Relaxed structures from a DFT study of an adatom of F on free-standing monolayer WS2 (2H) under 4% biaxial tension

They can include metastable forms and reference structures, such as a clean host or a free molecule. Learned potentials proposed many of the starting structures, and made any amorphous part.

A slab (FS72W36, charge -2, net moment 1 μB), relaxed in r2SCAN+rVV10:
109
Lattice="19.7807 0 0 -9.8903 17.1306 0 0 0 19" pbc="T T F"
S -0.01 1.897 7.134
S 3.293 1.896 7.135
S 6.593 1.9 7.136
S 9.893 1.901 7.136
S 13.192 1.897 7.134
S 16.495 1.897 7.136
S -1.648 4.752 7.143
S 1.641 4.758 7.135
S 4.943 4.757 7.134
S 8.242 4.757 7.135
S 11.544 4.756 7.134
S 14.845 4.758 7.135
S -3.293 7.611 7.141
S -0.001 7.612 7.14
S 3.294 7.614 7.136
S 6.593 7.614 7.135
S 9.893 7.615 7.135
S 13.191 7.614 7.136
S -4.943 10.47 7.14
S -1.648 10.469 7.141
S 1.648 10.469 7.14
S 4.945 10.472 7.136
S 8.243 10.473 7.135
S 11.541 10.471 7.136
S -6.594 13.328 7.141
S -3.296 13.323 7.141
S 0.002 13.324 7.141
S 3.298 13.327 7.14
S 6.591 13.33 7.134
S 9.895 13.331 7.135
S -8.247 16.182 7.143
S -4.947 16.178 7.14
S -1.648 16.178 7.14
S 1.653 16.177 7.14
S 4.953 16.183 7.144
S 8.243 16.191 7.135
W 1.634 2.846 8.645
W 14.849 2.847 8.646
W 8.242 14.291 8.646
W 6.592 -0.001 8.658
W 9.893 -0.001 8.657
W 13.192 0 8.659
W 16.497 0.006 8.669
W 19.771 0.007 8.668
W 18.134 2.843 8.668
W 4.942 2.853 8.652
W 8.243 2.853 8.654
W 11.545 2.852 8.652
W -3.293 5.705 8.659
W -0.003 5.707 8.659
W 3.294 5.707 8.652
W 6.592 5.709 8.652
W 9.893 5.709 8.652
W 13.193 5.708 8.652
W -4.943 8.564 8.657
W -1.647 8.564 8.66
W 1.647 8.564 8.657
W 4.944 8.566 8.654
W 8.243 8.567 8.652
W 11.542 8.566 8.654
W -6.593 11.422 8.658
W -3.296 11.42 8.66
W 0.001 11.42 8.659
W 3.297 11.423 8.657
W 6.594 11.426 8.652
W 9.892 11.426 8.652
W -8.243 14.281 8.66
W -4.945 14.276 8.66
W -1.648 14.275 8.66
W 1.651 14.276 8.66
W 4.948 14.279 8.659
W -6.597 17.129 8.659
S -0.013 1.895 10.198
S 3.285 1.905 10.172
S 6.591 1.904 10.173
S 9.895 1.904 10.173
S 13.199 1.905 10.173
S 16.498 1.896 10.196
S 1.644 4.747 10.172
S 14.842 4.748 10.173
S -1.648 4.751 10.183
S 4.943 4.757 10.17
S 8.242 4.758 10.17
S 11.543 4.756 10.17
S -3.295 7.61 10.177
S 0.001 7.611 10.178
S 3.296 7.61 10.173
S 6.594 7.613 10.17
S 9.892 7.614 10.17
S 13.188 7.611 10.174
S -4.945 10.468 10.177
S -1.648 10.469 10.179
S 1.65 10.467 10.177
S 4.949 10.471 10.173
S 8.243 10.473 10.17
S 11.537 10.47 10.174
S -6.595 13.326 10.178
S -3.296 13.323 10.179
S 0.002 13.324 10.178
S 3.3 13.326 10.178
S 6.601 13.333 10.173
S 9.884 13.334 10.173
S -8.248 16.182 10.183
S -4.946 16.18 10.178
S -1.648 16.18 10.177
S 1.652 16.18 10.178
S 4.953 16.183 10.182
S 8.243 16.194 10.197
F 18.146 0.955 11.866

A slab (FS72W36, charge +1), relaxed in HSE06:
109
Lattice="19.7116 0 0 -9.8558 17.0708 0 0 0 19" pbc="T T F"
S 0.022 1.917 7.299
S 3.3 1.897 7.306
S 6.58 1.895 7.299
S 9.86 1.895 7.299
S 13.14 1.897 7.306
S 16.418 1.916 7.299
S -1.636 4.741 7.306
S 1.655 4.748 7.3
S 4.938 4.739 7.299
S 8.22 4.738 7.3
S 11.502 4.739 7.299
S 14.785 4.748 7.3
S -3.279 7.585 7.299
S 0.007 7.585 7.299
S 3.292 7.583 7.3
S 6.578 7.579 7.299
S 9.862 7.579 7.299
S 13.148 7.583 7.3
S -4.92 10.427 7.299
S -1.636 10.428 7.3
S 1.648 10.427 7.299
S 4.929 10.418 7.3
S 8.22 10.419 7.306
S 11.512 10.418 7.3
S 6.564 13.248 7.299
S 9.875 13.248 7.299
S -6.561 13.272 7.306
S -3.277 13.273 7.299
S 0.005 13.273 7.299
S 3.289 13.272 7.306
S -8.178 16.12 7.299
S -4.909 16.118 7.3
S -1.636 16.119 7.3
S 1.638 16.118 7.3
S 4.907 16.12 7.299
S 8.221 16.118 7.378
W 0.086 0.041 8.826
W 6.582 -0.001 8.819
W 9.858 -0.001 8.818
W 16.355 0.041 8.826
W -1.636 2.844 8.824
W 4.942 2.846 8.82
W 8.22 2.842 8.818
W 11.498 2.846 8.819
W 1.657 2.86 8.822
W 14.783 2.859 8.822
W -3.283 5.692 8.819
W 0.011 5.692 8.82
W 3.297 5.689 8.819
W 6.578 5.686 8.818
W 9.862 5.686 8.818
W 13.143 5.689 8.818
W -4.921 8.532 8.818
W -1.636 8.532 8.818
W 1.649 8.532 8.818
W 4.935 8.526 8.819
W 8.22 8.523 8.82
W 11.505 8.526 8.819
W -6.561 11.37 8.82
W -3.278 11.377 8.818
W 0.007 11.377 8.818
W 3.289 11.37 8.82
W 6.565 11.361 8.822
W 9.875 11.361 8.823
W 8.22 14.131 8.826
W -8.204 14.22 8.824
W -4.914 14.223 8.82
W -1.636 14.221 8.818
W 1.642 14.222 8.819
W 4.932 14.22 8.824
W -6.544 17.064 8.823
W 3.273 17.064 8.822
S 8.22 16.118 10.118
S 0.025 1.926 10.348
S 3.304 1.9 10.338
S 6.582 1.895 10.338
S 9.859 1.895 10.338
S 13.136 1.9 10.337
S 16.415 1.926 10.348
S -1.636 4.746 10.336
S 4.939 4.74 10.338
S 8.22 4.738 10.336
S 11.501 4.74 10.338
S 1.656 4.752 10.341
S 14.784 4.752 10.34
S -3.279 7.587 10.337
S 0.007 7.586 10.338
S 3.292 7.583 10.337
S 6.577 7.578 10.338
S 9.863 7.578 10.338
S 13.148 7.583 10.337
S -4.918 10.427 10.337
S -1.636 10.428 10.335
S 1.646 10.427 10.338
S 4.926 10.415 10.341
S 8.22 10.414 10.338
S 11.515 10.415 10.341
S 6.557 13.241 10.348
S 9.883 13.24 10.348
S -6.558 13.27 10.336
S -3.276 13.272 10.337
S 0.004 13.272 10.337
S 3.285 13.27 10.336
S -8.168 16.118 10.348
S -4.905 16.117 10.341
S -1.636 16.118 10.337
S 1.634 16.117 10.34
S 4.897 16.118 10.348
F 8.219 16.119 11.701

A slab (FS72W36, net moment 1 μB), relaxed in HSE06:
109
Lattice="19.7116 0 0 -9.8558 17.0708 0 0 0 19" pbc="T T F"
S -0.007 1.892 7.189
S 3.286 1.889 7.196
S 6.571 1.893 7.201
S 9.856 1.893 7.201
S 13.141 1.888 7.197
S 16.434 1.892 7.19
S -1.643 4.743 7.203
S 1.636 4.746 7.197
S 4.926 4.741 7.198
S 8.214 4.74 7.2
S 11.5 4.741 7.199
S 14.79 4.746 7.197
S -3.283 7.59 7.204
S -0.002 7.591 7.204
S 3.282 7.589 7.201
S 6.569 7.588 7.2
S 9.857 7.588 7.2
S 13.144 7.589 7.201
S -4.925 10.433 7.204
S -1.643 10.434 7.205
S 1.64 10.434 7.204
S 4.925 10.434 7.201
S 8.213 10.434 7.198
S 11.502 10.433 7.201
S -6.566 13.277 7.203
S -3.283 13.276 7.205
S -0.001 13.276 7.205
S 3.281 13.277 7.204
S 6.563 13.28 7.197
S 9.863 13.28 7.196
S -8.212 16.121 7.202
S -4.926 16.118 7.203
S -1.642 16.119 7.204
S 1.641 16.119 7.204
S 4.927 16.122 7.203
S 8.213 16.131 7.19
W 16.436 0.005 8.717
W 19.703 0.005 8.716
W 1.632 2.838 8.7
W 4.925 2.842 8.712
W 8.213 2.842 8.716
W 11.502 2.842 8.712
W 14.794 2.839 8.7
W 18.07 2.834 8.717
W -3.281 5.691 8.716
W -0.004 5.692 8.716
W 3.282 5.689 8.712
W 6.569 5.689 8.714
W 9.857 5.689 8.714
W 13.145 5.689 8.712
W -4.926 8.536 8.719
W -1.643 8.538 8.72
W 1.641 8.537 8.718
W 4.926 8.537 8.715
W 8.213 8.537 8.714
W 11.501 8.537 8.716
W -6.569 11.381 8.718
W -3.284 11.381 8.721
W -0.001 11.381 8.721
W 3.283 11.381 8.718
W 6.57 11.384 8.712
W 9.857 11.384 8.712
W -8.21 14.228 8.716
W -4.926 14.224 8.72
W -1.642 14.224 8.721
W 1.641 14.224 8.72
W 4.925 14.228 8.716
W 8.213 14.237 8.7
W -6.571 17.066 8.716
W -3.285 17.069 8.718
W 0 17.069 8.718
W 3.286 17.066 8.717
S -0.019 1.885 10.236
S 3.273 1.896 10.223
S 6.568 1.896 10.23
S 9.859 1.896 10.231
S 13.153 1.896 10.224
S 16.445 1.887 10.236
S -1.642 4.736 10.231
S 1.636 4.731 10.223
S 4.924 4.739 10.226
S 8.213 4.741 10.229
S 11.502 4.74 10.227
S 14.79 4.731 10.224
S -3.285 7.587 10.234
S -0.001 7.587 10.234
S 3.284 7.584 10.231
S 6.57 7.587 10.229
S 9.856 7.587 10.229
S 13.142 7.585 10.231
S -4.928 10.432 10.235
S -1.643 10.433 10.238
S 1.643 10.432 10.235
S 4.93 10.434 10.231
S 8.213 10.436 10.227
S 11.497 10.434 10.231
S -6.57 13.278 10.234
S -3.284 13.277 10.238
S -0.001 13.277 10.238
S 3.285 13.278 10.234
S 6.576 13.287 10.224
S 9.85 13.287 10.224
S -8.218 16.125 10.231
S -4.928 16.122 10.234
S -1.643 16.122 10.235
S 1.643 16.122 10.234
S 4.933 16.125 10.231
S 8.214 16.141 10.235
F 18.084 0.966 11.811

A slab (FS72W36, net moment 1 μB), relaxed in HSE06:
109
Lattice="19.7116 0 0 -9.8558 17.0708 0 0 0 19" pbc="T T F"
S 0.018 1.93 7.315
S 3.296 1.905 7.319
S 6.576 1.898 7.313
S 9.854 1.899 7.312
S 13.132 1.9 7.32
S 16.41 1.926 7.309
S -1.643 4.75 7.32
S 4.933 4.745 7.314
S 8.214 4.742 7.314
S 11.496 4.743 7.313
S 1.651 4.757 7.312
S 14.779 4.755 7.314
S -3.285 7.591 7.312
S 0.001 7.591 7.313
S 3.285 7.588 7.313
S 6.572 7.582 7.315
S 9.857 7.583 7.315
S 13.141 7.586 7.315
S -4.923 10.43 7.314
S -1.642 10.432 7.312
S 1.64 10.43 7.312
S 4.918 10.418 7.313
S 8.21 10.42 7.323
S 11.506 10.42 7.319
S 6.552 13.244 7.313
S 9.875 13.246 7.316
S -6.562 13.271 7.321
S -3.281 13.274 7.314
S -0.002 13.275 7.311
S 3.28 13.274 7.321
S -8.177 16.119 7.317
S -4.913 16.121 7.316
S -1.641 16.121 7.312
S 1.629 16.119 7.311
S 4.894 16.122 7.308
S 8.212 16.121 7.408
W 3.311 0.002 8.834
W 6.58 0.001 8.83
W 9.852 0.001 8.829
W 0.092 0.056 8.836
W 16.329 0.055 8.835
W 4.938 2.849 8.831
W 8.215 2.846 8.829
W 11.491 2.85 8.83
W -1.648 2.853 8.834
W 1.657 2.872 8.833
W 14.777 2.865 8.832
W -3.288 5.701 8.831
W 0.006 5.699 8.83
W 3.29 5.697 8.83
W 6.573 5.689 8.831
W 9.856 5.689 8.831
W 13.137 5.692 8.831
W -4.926 8.535 8.831
W -1.642 8.537 8.829
W 1.642 8.536 8.83
W 4.925 8.529 8.831
W 8.215 8.525 8.833
W 11.5 8.527 8.833
W -6.561 11.373 8.833
W -3.282 11.378 8.83
W -0.001 11.38 8.829
W 3.281 11.37 8.831
W 6.551 11.357 8.835
W 9.866 11.361 8.836
W 8.209 14.114 8.837
W -8.202 14.215 8.836
W -4.918 14.222 8.832
W -1.64 14.224 8.829
W 1.632 14.225 8.83
W 4.923 14.225 8.834
W 3.262 17.064 8.832
S 8.213 16.121 10.102
S 3.299 1.907 10.346
S 6.577 1.897 10.346
S 9.853 1.898 10.346
S 13.129 1.902 10.344
S 4.933 4.745 10.346
S 8.214 4.741 10.347
S 11.495 4.743 10.348
S -1.643 4.753 10.343
S 1.651 4.76 10.35
S 14.779 4.758 10.349
S -3.284 7.591 10.348
S 0 7.592 10.346
S 3.283 7.588 10.347
S 6.57 7.581 10.348
S 9.858 7.581 10.349
S 13.143 7.585 10.348
S -4.921 10.429 10.348
S -1.641 10.432 10.346
S 1.639 10.43 10.347
S 8.209 10.416 10.348
S 11.51 10.417 10.35
S -6.559 13.27 10.347
S -3.279 13.273 10.346
S -0.003 13.274 10.347
S 3.276 13.273 10.343
S -4.908 16.121 10.348
S -1.64 16.121 10.346
S 1.626 16.118 10.349
S 0.02 1.939 10.352
S 16.408 1.933 10.358
S 4.915 10.416 10.352
S 6.545 13.239 10.357
S 9.88 13.242 10.357
S -8.169 16.119 10.353
S 4.886 16.12 10.358
F 8.204 16.123 11.692

A slab (FS72W36, charge -1), relaxed in HSE06:
109
Lattice="19.7116 0 0 -9.8558 17.0708 0 0 0 19" pbc="T T F"
S -0.008 1.897 7.178
S 3.269 1.904 7.169
S 6.56 1.9 7.171
S 9.848 1.9 7.173
S 13.136 1.9 7.172
S 16.426 1.904 7.17
S -1.648 4.747 7.177
S 1.632 4.747 7.177
S 4.917 4.748 7.174
S 8.203 4.748 7.173
S 11.492 4.747 7.173
S 14.779 4.747 7.174
S -3.292 7.593 7.178
S -0.008 7.592 7.179
S 3.275 7.593 7.178
S 6.56 7.594 7.174
S 9.848 7.595 7.171
S 13.135 7.594 7.174
S -4.935 10.439 7.177
S -1.651 10.437 7.179
S 1.634 10.437 7.179
S 4.919 10.439 7.177
S 8.199 10.442 7.169
S 11.496 10.442 7.17
S -6.582 13.284 7.178
S -3.295 13.28 7.177
S -0.008 13.28 7.178
S 3.278 13.28 7.177
S 6.566 13.284 7.178
S 9.848 13.294 7.168
S -8.232 16.121 7.168
S -4.938 16.12 7.17
S -1.651 16.124 7.174
S 1.635 16.124 7.174
S 4.921 16.119 7.17
S 8.215 16.121 7.169
W 6.559 0.003 8.687
W 9.848 0.003 8.69
W 13.137 0.003 8.687
W 1.632 2.848 8.692
W 4.916 2.848 8.687
W 8.204 2.849 8.688
W 11.492 2.849 8.688
W 14.779 2.848 8.687
W 18.064 2.848 8.692
W -0.008 5.695 8.695
W 3.275 5.695 8.693
W 6.56 5.696 8.69
W 9.848 5.697 8.688
W 13.135 5.696 8.69
W 16.42 5.695 8.693
W -1.651 8.54 8.696
W 1.634 8.54 8.696
W 4.919 8.542 8.693
W 8.205 8.544 8.687
W 11.49 8.544 8.687
W 14.776 8.542 8.693
W -3.293 11.385 8.695
W -0.008 11.385 8.696
W 3.277 11.385 8.695
W 6.563 11.389 8.692
W 9.848 11.399 8.676
W 13.133 11.389 8.692
W -4.939 14.229 8.693
W -1.652 14.229 8.693
W 1.635 14.229 8.693
W 4.923 14.229 8.692
W 8.214 14.236 8.699
W 11.481 14.236 8.699
W -6.591 17.069 8.676
W 6.574 17.069 8.676
W 9.847 17.065 8.699
S -0.008 1.895 10.212
S 3.272 1.889 10.203
S 6.558 1.899 10.203
S 9.848 1.901 10.205
S 13.137 1.899 10.203
S 16.424 1.889 10.203
S -1.651 4.744 10.211
S 1.634 4.744 10.211
S 4.919 4.743 10.207
S 8.205 4.747 10.204
S 11.49 4.747 10.205
S 14.777 4.743 10.207
S -3.295 7.591 10.211
S -0.008 7.592 10.213
S 3.278 7.591 10.211
S 6.565 7.594 10.207
S 9.848 7.596 10.203
S 13.13 7.594 10.207
S -4.939 10.439 10.211
S -1.651 10.437 10.213
S 1.635 10.437 10.213
S 4.922 10.438 10.211
S 8.213 10.448 10.203
S 11.482 10.448 10.203
S -6.585 13.286 10.212
S -3.296 13.283 10.211
S -0.008 13.283 10.211
S 3.28 13.283 10.211
S 6.568 13.286 10.212
S 9.848 13.297 10.224
S -8.235 16.119 10.224
S -4.949 16.129 10.203
S -1.654 16.128 10.207
S 1.638 16.128 10.207
S 4.933 16.129 10.203
S 8.217 16.12 10.222
F 9.853 15.175 11.832

A slab (FS72W36, charge +1), relaxed in rev-vdW-DF2:
109
Lattice="19.801 0 0 -9.9005 17.1482 0 0 0 19" pbc="T T F"
S 0.013 1.928 7.261
S 3.308 1.91 7.268
S 6.603 1.908 7.262
S 9.897 1.908 7.263
S 13.193 1.91 7.269
S 16.487 1.928 7.262
S -1.65 4.767 7.269
S 1.656 4.773 7.263
S 4.954 4.765 7.262
S 8.25 4.763 7.263
S 11.547 4.765 7.262
S 14.845 4.772 7.263
S -3.301 7.623 7.263
S 0.001 7.623 7.263
S 3.301 7.621 7.263
S 6.601 7.617 7.263
S 9.9 7.617 7.262
S 13.2 7.621 7.263
S -4.949 10.478 7.263
S -1.65 10.479 7.264
S 1.649 10.478 7.263
S 4.945 10.47 7.264
S 8.25 10.47 7.269
S 11.556 10.469 7.263
S -6.597 13.335 7.269
S -3.298 13.337 7.263
S -0.002 13.337 7.264
S 3.297 13.336 7.27
S 6.587 13.314 7.262
S 9.913 13.314 7.262
S -8.224 16.195 7.261
S -4.939 16.196 7.263
S -1.65 16.196 7.263
S 1.639 16.196 7.264
S 4.924 16.196 7.262
S 8.25 16.195 7.322
W 0.074 0.043 8.803
W 3.319 -0.002 8.8
W 6.605 0.003 8.798
W 9.896 0.003 8.799
W 13.182 -0.002 8.802
W 16.426 0.043 8.804
W -1.65 2.861 8.802
W 1.658 2.875 8.8
W 4.958 2.862 8.799
W 8.25 2.859 8.798
W 11.543 2.862 8.799
W 14.843 2.875 8.801
W -3.305 5.721 8.799
W 0.004 5.721 8.799
W 3.306 5.718 8.798
W 6.602 5.715 8.798
W 9.899 5.715 8.798
W 13.195 5.718 8.798
W -4.951 8.574 8.798
W -1.65 8.574 8.797
W 1.65 8.574 8.798
W 4.951 8.568 8.798
W 8.25 8.565 8.799
W 11.55 8.568 8.798
W -6.598 11.426 8.799
W -3.3 11.432 8.797
W 0 11.432 8.798
W 3.298 11.426 8.8
W 6.59 11.417 8.801
W 9.911 11.417 8.801
W 8.25 14.204 8.803
W -8.248 14.288 8.802
W -4.944 14.291 8.799
W -1.65 14.29 8.798
W 1.643 14.291 8.8
W 4.947 14.288 8.803
S 8.251 16.195 10.105
S 0.017 1.937 10.341
S 3.312 1.912 10.333
S 6.604 1.908 10.334
S 9.896 1.908 10.334
S 13.189 1.912 10.333
S 16.484 1.938 10.342
S -1.65 4.771 10.331
S 1.657 4.776 10.335
S 4.954 4.765 10.334
S 8.25 4.763 10.332
S 11.546 4.766 10.334
S 14.844 4.777 10.335
S -3.301 7.624 10.333
S 0 7.624 10.333
S 3.301 7.621 10.333
S 6.601 7.616 10.334
S 9.9 7.616 10.334
S 13.2 7.621 10.332
S -4.948 10.478 10.333
S -1.65 10.479 10.331
S 1.648 10.477 10.333
S 4.942 10.467 10.336
S 8.251 10.466 10.333
S 11.559 10.467 10.335
S -6.594 13.334 10.331
S -3.298 13.336 10.333
S -0.003 13.336 10.334
S 3.294 13.334 10.332
S 6.581 13.307 10.342
S 9.92 13.307 10.341
S -8.214 16.194 10.341
S -4.936 16.195 10.335
S -1.65 16.196 10.333
S 1.635 16.195 10.336
S 4.914 16.194 10.342
F 8.25 16.193 11.739

A slab (FS72W36, net moment 1 μB), relaxed in rev-vdW-DF2:
109
Lattice="19.801 0 0 -9.9005 17.1482 0 0 0 19" pbc="T T F"
S 0 1.905 7.107
S 3.299 1.905 7.101
S 6.6 1.905 7.097
S 9.9 1.905 7.097
S 13.201 1.905 7.098
S 16.502 1.906 7.102
S -1.648 4.762 7.103
S 1.651 4.763 7.102
S 4.95 4.763 7.099
S 8.25 4.764 7.097
S 11.551 4.764 7.097
S 14.852 4.766 7.098
S -3.298 7.621 7.098
S 0.002 7.621 7.1
S 3.301 7.621 7.101
S 6.601 7.622 7.099
S 9.9 7.622 7.097
S 13.202 7.622 7.097
S -4.947 10.479 7.097
S -1.648 10.478 7.099
S 1.652 10.478 7.1
S 4.951 10.479 7.102
S 8.25 10.481 7.101
S 11.555 10.478 7.097
S -6.598 13.336 7.099
S -3.298 13.336 7.097
S 0.001 13.336 7.098
S 3.302 13.336 7.103
S 6.601 13.338 7.107
S 9.904 13.338 7.1
S -8.249 16.193 7.1
S -4.947 16.193 7.097
S -1.649 16.194 7.097
S 1.649 16.193 7.098
S 4.95 16.194 7.102
S 8.254 16.194 7.096
W 6.602 -0.001 8.63
W 9.9 0 8.63
W 13.196 -0.001 8.632
W 16.498 0.002 8.633
W -1.649 2.859 8.638
W 1.65 2.859 8.636
W 4.951 2.857 8.632
W 8.251 2.858 8.63
W 11.55 2.858 8.63
W 14.849 2.863 8.632
W -3.3 5.717 8.633
W 0.002 5.717 8.635
W 3.302 5.716 8.634
W 6.601 5.716 8.632
W 9.901 5.716 8.63
W 13.201 5.717 8.63
W -4.949 8.574 8.631
W -1.648 8.574 8.632
W 1.651 8.574 8.634
W 4.951 8.573 8.634
W 8.251 8.574 8.632
W 11.552 8.573 8.63
W -6.597 11.431 8.631
W -3.298 11.431 8.631
W 0.001 11.431 8.632
W 3.3 11.431 8.635
W 6.6 11.432 8.636
W 9.906 11.43 8.631
W -8.247 14.288 8.635
W -4.947 14.288 8.631
W -1.649 14.289 8.631
W 1.65 14.289 8.633
W 4.95 14.289 8.638
W 8.258 14.287 8.642
W -9.894 17.143 8.642
W -6.595 17.145 8.631
S 8.282 16.177 10.137
S 0.002 1.91 10.173
S 3.303 1.903 10.166
S 6.601 1.904 10.164
S 9.9 1.905 10.163
S 13.199 1.907 10.164
S 16.497 1.914 10.167
S -1.65 4.767 10.168
S 1.652 4.765 10.168
S 4.952 4.762 10.166
S 8.251 4.763 10.164
S 11.55 4.764 10.163
S 14.849 4.767 10.165
S -3.299 7.622 10.165
S 0.001 7.622 10.167
S 3.301 7.621 10.167
S 6.602 7.621 10.166
S 9.902 7.621 10.164
S 13.201 7.622 10.164
S -4.948 10.478 10.165
S -1.649 10.479 10.165
S 1.65 10.478 10.167
S 4.95 10.477 10.168
S 8.254 10.479 10.166
S 11.555 10.477 10.164
S -6.596 13.335 10.166
S -3.298 13.336 10.165
S 0 13.337 10.165
S 3.298 13.336 10.168
S 6.598 13.333 10.173
S 9.909 13.326 10.168
S -8.236 16.194 10.168
S -4.946 16.193 10.164
S -1.65 16.195 10.164
S 1.646 16.195 10.165
S 4.941 16.195 10.167
F 8.898 15.821 11.904

A slab (FS72W36, charge -1), relaxed in rev-vdW-DF2:
109
Lattice="19.801 0 0 -9.9005 17.1482 0 0 0 19" pbc="T T F"
S -0.009 1.901 7.139
S 3.299 1.898 7.143
S 6.6 1.902 7.148
S 9.901 1.902 7.148
S 13.202 1.898 7.143
S 16.51 1.901 7.14
S -1.65 4.761 7.15
S 1.643 4.766 7.143
S 4.948 4.762 7.146
S 8.251 4.762 7.148
S 11.554 4.762 7.146
S 14.858 4.766 7.143
S 3.297 7.623 7.148
S 6.599 7.622 7.148
S 9.902 7.622 7.148
S 13.204 7.623 7.148
S 4.947 10.482 7.148
S 8.251 10.483 7.146
S 11.554 10.481 7.148
S 6.594 13.342 7.143
S 9.907 13.342 7.143
S -8.252 16.197 7.149
S 4.953 16.197 7.15
S 8.25 16.206 7.139
S -3.297 7.622 7.151
S -0.002 7.622 7.151
S -4.948 10.481 7.151
S -1.65 10.48 7.153
S 1.648 10.481 7.151
S -6.599 13.34 7.151
S -3.299 13.337 7.153
S -0.001 13.337 7.153
S 3.299 13.34 7.151
S -4.951 16.193 7.151
S -1.65 16.193 7.151
S 1.651 16.193 7.151
W 3.297 -0.001 8.682
W 6.6 -0.002 8.683
W 9.902 -0.002 8.683
W 13.204 -0.002 8.682
W 16.511 0.006 8.684
W 19.792 0.006 8.684
W 18.152 2.847 8.685
W 1.639 2.851 8.664
W 4.947 2.855 8.677
W 8.251 2.855 8.68
W 11.554 2.855 8.677
W 14.862 2.851 8.665
W -3.297 5.714 8.682
W -0.003 5.714 8.682
W 3.296 5.715 8.677
W 6.599 5.715 8.678
W 9.902 5.715 8.678
W 13.205 5.715 8.677
W -4.948 8.574 8.683
W -1.65 8.575 8.685
W 1.648 8.574 8.683
W 4.948 8.576 8.68
W 8.251 8.576 8.678
W 11.553 8.576 8.68
W -6.599 11.434 8.683
W -3.299 11.433 8.685
W -0.001 11.433 8.685
W 3.299 11.434 8.683
W 6.6 11.437 8.677
W 9.902 11.437 8.676
W -8.25 14.294 8.681
W -4.95 14.29 8.684
W -1.65 14.29 8.685
W 1.65 14.29 8.685
W 4.951 14.294 8.681
W 8.251 14.303 8.665
S -0.017 1.895 10.229
S 3.286 1.906 10.208
S 6.597 1.905 10.213
S 9.904 1.905 10.213
S 13.215 1.906 10.209
S 16.519 1.896 10.228
S -1.65 4.754 10.217
S 1.644 4.751 10.208
S 4.946 4.761 10.209
S 8.251 4.763 10.211
S 11.555 4.761 10.209
S 14.857 4.751 10.209
S -3.299 7.619 10.216
S -0.001 7.619 10.216
S 3.299 7.618 10.213
S 6.6 7.622 10.211
S 9.901 7.622 10.211
S 13.203 7.618 10.213
S -4.951 10.479 10.216
S -1.65 10.48 10.219
S 1.651 10.479 10.216
S 4.952 10.483 10.213
S 8.251 10.485 10.209
S 11.549 10.483 10.213
S -6.602 13.34 10.216
S -3.3 13.338 10.218
S 0 13.338 10.218
S 3.303 13.34 10.216
S 6.608 13.349 10.208
S 9.893 13.349 10.208
S -8.258 16.2 10.216
S -4.953 16.196 10.216
S -1.65 16.196 10.216
S 1.653 16.196 10.216
S 4.958 16.2 10.216
S 8.251 16.215 10.228
F 18.141 0.948 11.861
